Simulation summary

According to DFT-PBEsol, antifluorite beryllium carbide has a K_0 of 206 GPa.
At the DFT (r2SCAN) level, CuAuInAlTe4 (I-4, #82) shows a K_0 of 52 GPa.
According to hybrid DFT (HSE06), CsRb2Ag3As2 (R-3m) has a K_0 of 21 GPa.
According to EAM (force field), Co6Pd (P-3m1, #164) has a K_0 of 182 GPa.
According to PET-MAD-S 1.6 (machine-learned potential), NaAgZn2In2S6 (Pm, #6) has a K_0 of 54 GPa.
According to SevenNet-0 (machine-learned potential), magnesium hafnate (R-3, #148) has a K_0 of 146 GPa.
At the PET-MAD-S 1.6 (machine-learned potential) level, Sr3Zn3CdIn2Ga6 (C2, #5) shows a K_0 of 52 GPa.
According to DFT (r2SCAN), Zr3PtRhPdAlIn2 (Pm, #6) has a K_0 of 144 GPa.
According to PET-MAD-S 1.6 (machine-learned potential), PbCd3Se3S (Cm, #8) has a K_0 of 33 GPa.
According to DFT-PBEsol, NiPdSi (P-62m, #189) has a K_0 of 197 GPa.
According to PET-MAD-S 1.6 (machine-learned potential), Sc8PdCu2 (C2/m) has a K_0 of 68 GPa.
At the PET-OMat-S (machine-learned potential) level, Ga8P4AsNSb2 (Cm, #8) shows a K_0 of 63 GPa.
According to DFT-PBEsol, Nb4W3Mo2 (P-3m1) has a K_0 of 248 GPa.
According to PET-OMat-S (machine-learned potential), EuCu2Al (C2/m, #12) has a K_0 of 58 GPa.
According to PET-OMat-S (machine-learned potential), Sr4BiBr5 (C2/m, #12) has a K_0 of 8 GPa.
At the MACE-MPA-0 (machine-learned potential) level, CaFePN (P4/nmm, #129) shows a K_0 of 151 GPa.
According to PET-MAD-S 1.6 (machine-learned potential), Fr2ThI6 (P-3m1, #164) has a K_0 of 6 GPa.
At the EAM (force field) level, Au9CuAg2 (Cmmm, #65) shows a K_0 of 155 GPa.
According to DFT-PBEsol, BaBi2 (I4_1/amd, #141) has a K_0 of 41 GPa.
According to DFT-PBEsol, La3Rh2In3 (C2/m, #12) has a K_0 of 67 GPa.
According to DFT-PBEsol, CdSnS2 (P63mc) has a K_0 of 41 GPa.
According to PET-MAD-S 1.6 (machine-learned potential), Ag3Au3Sn4Sb4 (P-1, #2) has a K_0 of 65 GPa.
At the DFT-PBEsol level, Ti4C2SSe (P-6m2, #187) shows a K_0 of 186 GPa.
According to DFT-PBEsol, Sc2Ni2BiSb (R3m, #160) has a K_0 of 108 GPa.